Simulation summary

Crystal, System, Method, Remark, Result
adsorbate-free Si(100) with buckled Si-Si dimers in a p(2×2) arrangement, "surface Si atom (bonded to 3 Si, and to S of the adsorbate; 0.2 Å below the adsorbate-free surface's top heavy atom) beside reacted MeSH (split into CH3S (on Si) and H (on Si)), 0.85 nm⁻² coverage", r2SCAN ΔSCF on r2SCAN+rVV10 geometries, "its lab check passed, but had no case like this; other products may be lower", "Si 2p3/2 binding energy (referenced to the vacuum level of the adsorbate-free surface, calibrated to one measured line) 104.87 eV; Si 2p3/2 binding energy shift relative to the substrate peak 0.63 eV; initial-state term of ΔE_B(Si 2p3/2) relative to the substrate line 0.45 eV; final-state (screening) contribution to the Si 2p3/2 binding energy shift from the substrate line 0.18 eV"
beta-Si₃N₄ (0001) (clean surface), -, r2SCAN ΔSCF on r2SCAN+rVV10 geometries, "its lab check passed, but had no case like this; the surface is metastable, as it has a lower form", BE(Si 2p3/2) relative to E_vac for interior atoms ~3 Å beneath the surface (single-line experimental calibration) 106.81 eV; BE(N 1s) relative to E_vac for interior atoms ~3 Å beneath the surface (single-line experimental calibration) 402.64 eV
clean NiSi(010) surface (indexed in Pnma with b as the shortest axis), "Si atom (bonded to 3 H and N) of intact adsorbed trisilylamine, 0.89 nm⁻² coverage", r2SCAN ΔSCF on r2SCAN+rVV10 geometries, "its lab check passed, but had no case like this; the thin slab distorts; the surface is metastable, as it has a lower form; partly dissociated, with a bond stretched by over 18%; at best metastable, as a reacted form is lower", "E_B(Si 2p3/2) (E_F = 0, calibrated to one experimental line) 101.36 eV; Si 2p3/2 binding energy shift relative to the substrate peak 1.79 eV; initial-state term of ΔE_B(Si 2p3/2) relative to the substrate line 0.33 eV; final-state (screening) contribution to the Si 2p3/2 binding energy shift from the substrate line 1.46 eV"
"dehydrated a-SiO₂ surface carrying free OH groups (1.4 per nm²) alongside strained, exposed Si atoms", "surface Si atom (bonded to 4 O, and to N of the adsorbate; 1.5 Å below the adsorbate-free surface's top heavy atom) beside intact adsorbed HNMe2, 0.69 nm⁻² coverage", HSE06 ΔSCF on r2SCAN+rVV10 geometries, "its lab check passed, but had no case like this; one small patch, and a learned potential made the glass; the surface is metastable, as it has a lower form", "Si 2p3/2 binding energy (referenced to the vacuum level of the adsorbate-free surface, calibrated to one measured line) 109.24 eV; Si 2p3/2 binding energy shift relative to the substrate peak 0.39 eV"
"CoSi₂(111) (bare, Si-Co-Si termination)", "surface Si atom (bonded to H, 3 Co and 2 Si, and to Al of the adsorbate; level with the adsorbate-free surface's top heavy atom) beside reacted AlH3(NMe3) (split into C3H11AlN (on Co and Si) and H (on Co)), 0.91 nm⁻² coverage", r2SCAN ΔSCF on r2SCAN+rVV10 geometries, "its lab check passed, but had no case like this; other products may be lower", "E_B(Si 2p3/2) (E_F = 0, calibrated to one experimental line) 99.35 eV; Si 2p3/2 binding energy shift relative to the substrate peak -0.04 eV; initial-state term of ΔE_B(Si 2p3/2) relative to the substrate line -0.09 eV; final-state (screening) contribution to the Si 2p3/2 binding energy shift from the substrate line 0.05 eV"
clean C54-TiSi₂(001) slab, "Si atom (bonded to H and 3 Cl) of intact adsorbed SiHCl3, 0.64 nm⁻² coverage", r2SCAN ΔSCF on r2SCAN+rVV10 geometries, "its lab check passed, but had no case like this; the thin slab distorts; the surface is metastable, as it has a lower form; at best metastable, as a reacted form is lower", "E_B(Si 2p3/2) (E_F = 0, calibrated to one experimental line) 103.24 eV; Si 2p3/2 binding energy shift relative to the substrate peak 4.27 eV; initial-state term of ΔE_B(Si 2p3/2) relative to the substrate line 3.89 eV; final-state (screening) contribution to the Si 2p3/2 binding energy shift from the substrate line 0.38 eV"
gaseous silicon tetrabromide (SiBr4), "Si atom (bonded to 4 Br), molecule in isolation", HSE06 ΔSCF on r2SCAN+rVV10 geometries, -, silicon 2p3/2 ionisation energy referred to the vacuum level and calibrated against one measured line 109.74 eV; Si 2p3/2 binding energy shift relative to Si bonded to 4 H in gas-phase SiH₄ 2.64 eV
(2×1)-reconstructed Si₀.₅Ge₀.₅(100) with each dimer atom capped by a single H, "surface Si atom (bonded to H and 2 Si, and to C of the adsorbate; 0.1 Å below the adsorbate-free surface's top heavy atom) beside reacted InMe3 (split into CH3In (on Ge) and 2 × CH3 (on Si)), 0.82 nm⁻² coverage", r2SCAN ΔSCF on r2SCAN+rVV10 geometries, "its lab check passed, but had no case like this; one random arrangement of the alloy; other products may be lower", "Si 2p3/2 binding energy (referenced to the vacuum level of the adsorbate-free surface, calibrated to one measured line) 104.27 eV; Si 2p3/2 binding energy shift relative to the substrate peak 0.32 eV; initial-state term of ΔE_B(Si 2p3/2) relative to the substrate line -0.17 eV; final-state (screening) contribution to the Si 2p3/2 binding energy shift from the substrate line 0.49 eV"